DFT results

r2SCAN+rVV10 run on Ru(0001) (clean surface), C atom (in CH3; bonded to 3 H, and to 3 Ru of the surface) of reacted AlMe2Cl (split into CH3Al (on Ru), CH3 (on Ru) and Cl (on Ru)), surface concentration Γ = 0.99 nm⁻² (remark: other products may be lower) finished: shortest C–H bond = 1.11 Å, max. C-H bond distance = 1.12 Å, r(C_ads–Ru_surf) = 2.29 Å, vertical distance above the highest heavy atom of the adsorbate-free surface = 1.7 Å
hybrid DFT (HSE06) run on zincblende InP, In-site Er, neutral finished: erbium–phosphorus distance for the 4 closest phosphorus neighbors = 2.66 Å, longitudinal force constant ΦL(Er–P) for the 4 P atoms nearest to Er = 6.6 eV/Å²
a collision-limit estimate on ωB97M-V//PBE0-D3(BJ) run on the gas-phase reaction ScI → Sc + I (remark: not checked against measurements; spin-contaminated; a ground state's spin is unsure) finished: upper-limit estimate of log10(k∞ / s⁻¹) at T = 200 °C = -15.5, upper-limit estimate of log10(k∞ / s⁻¹) at T = 300 °C = -10.2, upper-limit estimate of log10(k∞ / s⁻¹) at T = 400 °C = -6.4
LAK on r2SCAN geometries run on amorphous InGaZnO4 (cooled at 3 K/ps), Ga atom (bonded to 4 O; 2.25 Å from the defect) at interstitial H (charge -1; as a hydroxyl; nearest metals Ga at 2.2 Å, In at 2.5 Å, Zn at 2.6 Å, Ga at 2.7 Å and Ga at 2.8 Å) (remark: such values missed their lab check; a learned potential made the glass; it may ionize in a larger cell; metals trap two of the electrons, and in HSE06 such forms are almost never as stable as charge +1; includes a lasting rearrangement of the glass) finished: C_Q (e²qQ/h) of ⁷¹Ga = 9.3 MHz
DFT (r2SCAN) run on C dangling bond (backed by three Si) with added NH2 near the interface of SiO2 on the polar faces of 4H-SiC, 0.9 Å inside 4H-SiC from interface 2, SiO2/4H-SiC on the (000-1) C face (remark: one site in one model; the site was built around H, so may be tight; a lower structure may be missing; not checked against measurements) finished: passivation reaction energy (negative if exothermic) exchanging atoms with N2 molecules and H2 molecules (Fermi level at mid-gap of 4H-SiC) = -1.26 eV, passivation reaction energy (negative if exothermic) from NH3, releasing 1/2 H2 (Fermi level at mid-gap of 4H-SiC) = -0.27 eV
r2SCAN+rVV10//rev-vdW-DF2 run on elementary step *CH + *O → *C + *OH over Rh(111) (remark: not checked against measurements; the slab's lower magnetic state isn't used) finished: reaction energy relative to isolated adsorbed species, without coadsorbate interactions = 0.45 eV
HSE06 on r2SCAN geometries run on indium gallium oxide (amorphous, 2 In per 1 Ga), O atom (bonded to 3 In and 1 Ga at 2.13 to 2.23 Å), pristine, quenched model 2 (remark: such values missed their lab check; a learned potential made the glass) finished: C_Q(¹⁷O) = 2.90 MHz
r2SCAN-D4//ωB97X-D3(BJ) run on gas-phase dissociation GaHMe2 → GaHMe + CH3 (remark: not checked against measurements) finished: bond dissociation energy at 0 K = 2.98 eV
HSE06 on r2SCAN geometries run on gallium zinc oxide (amorphous, 1 Ga per 2 Zn), O atom (bonded to 1 Ga and 3 Zn at 1.84 to 2.04 Å), pristine, quenched model 1 (remark: such values missed their lab check; a learned potential made the glass; the sign means little, as η is near 1) finished: C_Q(¹⁷O) = -2.09 MHz
r2SCAN+rVV10 run on tetragonal (P42/nmc) HfO2 doped with 12.5 cation% Ce clustered on neighboring cation sites, unstrained Hf28Ce4O64 supercell (remark: not checked against measurements; the tetragonal cell is distorted, and is tetragonal only on average; the cell is held, and may deform if free) finished: average ion-clamped dielectric constant ε∞ = 5.03
rev-vdW-DF2//r2SCAN+rVV10 run on Si(NMe2)4 adsorbed on α-cristobalite SiO2(101) with 4.9 single silanols per nm², coverage 0.61 per nm², intact (remark: the same calculation in r2SCAN+rVV10 missed its lab check) finished: adsorption energy (negative if bound) = -0.87 eV
transition-state theory on HSE06-D3(BJ) on r2SCAN+rVV10 geometries run on one Si atom on free-standing graphene with a single C vacancy (remark: not checked against measurements; only between two bound sites, not for getting free; rough, by a factor of ten or more; no tunnelling) finished: log10 of the rate constant in s⁻¹ for crossing the barrier through the sheet from the landing site at 25 °C = 2.8, log10 of the rate constant in s⁻¹ for crossing the barrier through the sheet from the landing site at 400 °C = 8.4